DFT results

compound  symmetry  case  functional  result  lab value
trigonal MnCo₃Ge₂  P3̄m1  -  DFT-r2SCAN  energy of formation -0.2 eV per atom  -
tetragonal MgCdSi₂As₄  I4̄  -  r2SCAN with the gap of HSE06, with independent particles  film's extinction coefficient k at 193 nm 2.48; film's refractive index n at 193 nm 1.65; thickness for an optical density of 3 at 193 nm 43 nm  -
half-Heusler MgPtSb  -  -  DFT-r2SCAN  density 9.10 g/cm³; energy above competing phases -100 meV/atom; cohesive energy 4.09 eV/atom; states at Fermi level 0.40 per eV per atom  -
tetragonal AgCdAlTe₃  I4̄2d  temperature: 600, bands: hse06, carriers: electrons, doping: 19  phonons at Γ and the response to a field (r2SCAN+rVV10)  static permittivity, as AMSET was given it 9.9; polar phonon's effective energy 22 meV  -
rhombohedral Sc₂InS  R3̄m  -  linear response in r2SCAN  electron-phonon coupling λ in r2SCAN, with any correction for spin-orbit coupling 0.31  -
rhombohedral Ba₁₂PtAu₆  R3̄  -  DFT-r2SCAN  net moment 0.0 μB per atom  -
cubic TiO  Fm3̄m  -  DFT-r2SCAN  bulk modulus 187 GPa  -
orthorhombic CdAsP  Pna2₁  -  DFT-r2SCAN  volume 25 Å³ per atom  -
cubic Ca₃CdTe₄  P4̄3m  -  r2SCAN+rVV10  lowest optical vibration at Γ 35 cm⁻¹; highest vibration at Γ, with the longitudinal shift 224 cm⁻¹; mean frequency of the polar vibrations 124 cm⁻¹  -
orthorhombic Ta₂Pd₃Se₈  Pbam  -  r2SCAN+rVV10  lattice thermal conductivity in its best direction at 300 K by the Boltzmann equation in r2SCAN 20.66 W/(m K)  -
stannite CuZn₂InS₄  I4̄2m  (101)-oriented surface  DFT-r2SCAN  surface energy 0.6 J/m²  -
2H delafossite CuAlO₂  -  -  r2SCAN+U+rVV10  density 5.16 g/cm³; energy above competing phases -44 meV/atom  CuAlO2 (rhombohedral, R-3m): density 5.104 g/cm³ (X-ray)
AgAl8  P-3m1  spin-orbit: if heavy  anisotropic Eliashberg theory in r2SCAN  superconducting temperature by anisotropic Eliashberg theory in r2SCAN, with any correction for spin-orbit coupling 0.0 K  -
BaZn2O3  Immm  -  DFT-HSE06  theoretical band gap 3.1 eV  -
triclinic Sr₂Nb₂O₇  P1̄  -  DFT-r2SCAN  static permittivity 14  Sr2Nb2O7 (Cmc21): static permittivity 42 (at 100 kHz)
monoclinic Zn₃SeS₂  Cc  -  DFT-HSE06  volume 21 Å³ per atom  -